HfTa₂Si₂N₆ (R3̄m) was studied in DFT-r2SCAN, where its bulk modulus equals 124 GPa.

cobalt(II) pyroarsenate (P1) was studied in r²SCAN+U, where its density equals 4.76 g/cm³.

intermetallic MgFeAg₂ (P4/mmm) was studied in DFT-r2SCAN, where its density equals 7.57 g/cm³, its energy above competing phases equals 67 meV/atom, its cohesive energy equals 3.08 eV/atom and its states at Fermi level equals 0.44 per eV per atom.

Within DFT-r2SCAN, Cu2MoO3 (P21/m) is found to have a density of 5.88 g/cm³, an energy above competing phases of 57 meV/atom, a cohesive energy of 4.99 eV/atom and a states at Fermi level of 0.12 per eV per atom.

Experimentally, C (Fd-3m) has a formation enthalpy of 1.9 kJ/mol (diamond). cubic diamond (carbon) was studied in DFT-r2SCAN, where its formation energy equals 0.13 eV per atom.

Within DFT-r2SCAN, the chromium manganese germanide Cr₂MnGe (I4̄m2) is found to have a largest atomic moment of 3.30 μB, a magnetisation of 0.63 T and a size of the spin polarisation at Fermi level of 68 %.

Within DFT-r2SCAN, the scandium tungsten oxide Sc₂WO₅ (C2/m) is found to have a volume of 11.3 Å³ per atom.

Ag2HfO3 (P63) was studied in DFT-r2SCAN, where its density equals 8.17 g/cm³, its energy above competing phases equals 31 meV/atom and its cohesive energy equals 5.38 eV/atom.

the aluminum molybdenum nitride AlMo₃N₅ (Cmcm) was studied in DFT-r2SCAN, where its density equals 7.05 g/cm³, its energy above competing phases equals 48 meV/atom, its cohesive energy equals 5.69 eV/atom and its states at Fermi level equals 0.07 per eV per atom.

NaSrCd₂GeBi (P3̄m1) was studied in r²SCAN+rVV10, where its shear modulus equals 27 GPa and its Young's modulus equals 67 GPa.

Cu2Hg2SiSe5 (C2) was studied in r²SCAN+rVV10, where its density equals 6.73 g/cm³, its energy above competing phases equals 17 meV/atom, its cohesive energy equals 3.11 eV/atom and its states at Fermi level equals 0.00 per eV per atom.

Within r²SCAN+rVV10, AgSbTe (P3m1) is found to have a volume of 28.9 Å³ per atom.

Within r²SCAN+rVV10, the (601̄) surface of intermetallic Li₅Cd₂In₂Bi₅ (C2/m) is found to have a surface energy of 0.34 J/m².

Ti17W16B32C17 (P-6m2) was studied in DFT-r2SCAN, where its formation energy equals -0.72 eV per atom.

the cobalt thorium chloride CoThCl₆ (C2/c) was studied in HSE06+D3, where its formation energy equals -2.02 eV per atom.

intermetallic Fe₂Ni₂Ir (Pmmn) was studied in DFT-r2SCAN, where its density equals 11.65 g/cm³, its energy above competing phases equals 71 meV/atom, its cohesive energy equals 5.24 eV/atom and its states at Fermi level equals 0.67 per eV per atom.

the copper zirconium oxide Cu₄ZrO₄ (R3̄m) was studied in DFT-r2SCAN, where its largest atomic moment equals 0.24 μB, its magnetisation equals 0.00 T, its size of the spin polarisation at Fermi level equals 0.00 % and its lead of parallel spins over the best other order equals -6 meV per magnetic atom.

Within DFT-r2SCAN, the silver iridium tungsten oxide Ag₂IrWO₆ (R3) is found to have a formation energy of -1.14 eV per atom.

the rubidium lithium iron oxide RbLiFe₂O₄ (Pna2₁) was studied in r²SCAN+U, where its formation energy equals -1.82 eV per atom.

intermetallic TiV₄CrGa₂ (R3m) was studied in DFT-r2SCAN, where its bulk modulus equals 133 GPa.

Within DFT-r2SCAN, InIrO (P-3) is found to have a volume of 14.9 Å³ per atom.

the vanadium oxide V₄O₅ (I4/m) was studied in DFT-r2SCAN, where its density equals 5.26 g/cm³, its energy above competing phases equals 1 meV/atom and its cohesive energy equals 6.15 eV/atom.

Within DFT-r2SCAN, Pr₂Cd₆O₈(O₂) (C2/m) is found to have a volume of 14.2 Å³ per atom.

ordered Ga₀.₅Al₀.₅I₂ (P2₁/c) was studied in G0W0@r²SCAN, before the exciton, where its calculated band gap by G0W0, before the exciton equals 5.04 eV.

Fe₂ScSbS₅ (P1̄) was studied in r²SCAN+rVV10, where its density equals 3.81 g/cm³, its energy above competing phases equals 38 meV/atom, its cohesive energy equals 4.50 eV/atom and its states at Fermi level equals 0.16 per eV per atom.

ScRuSn2 (Cmcm) was studied in DFT-r2SCAN, where its net magnetic moment equals 0.00 μB per atom.

the lanthanum yttrium carbide LaYC₂ (Pmn2₁) was studied in a learned potential, on a structure that the potential relaxed and DFT didn't, where its volume by a learned potential, on a structure that it relaxed and DFT didn't equals 20.47 Å³ per atom, its formation energy by a learned potential, on a structure that it relaxed and DFT didn't equals -0.293 eV per atom and its energy above rivals by a learned potential, on a structure that it relaxed and DFT didn't equals 71 meV per atom.

Within DFT-r2SCAN, BaCa2O3 (P3) is found to have a density of 4.41 g/cm³, an energy above competing phases of 68 meV/atom and a cohesive energy of 5.45 eV/atom.

the iron aluminum antimonide FeAl₂Sb₃ (P3m1) was studied in DFT-r2SCAN, where its formation energy equals 0.01 eV per atom.

Within DFT-r2SCAN, intermetallic Hf₂TiNbGa₂ (P4₂/mmc) is found to have a net magnetic moment of 0.00 μB per atom.

Within DFT-r2SCAN, the hafnium niobium silicide HfNbSi₂ (P4/mbm) is found to have a formation energy of -0.67 eV per atom.

Sn₂GeO₆ (P2₁2₁2₁) was studied in r²SCAN+rVV10, where its volume equals 10.9 Å³ per atom.